Computed values

Crystal & Case & Functional & Remark & NQCC C_Q for Ga-71 [MHz] \\
\hline
amorphous InGaZnO₄ & Ga atom (bonded to 5 O; 3.94 Å from the defect) at interstitial H (charge +1; as a hydroxyl; nearest metals Zn at 2.3 Å, Zn at 2.4 Å, Zn at 2.5 Å, In at 2.5 Å and In at 2.7 Å) & HSE06 on r2SCAN geometries & such values missed their lab check; a learned potential made the glass & -18.7 \\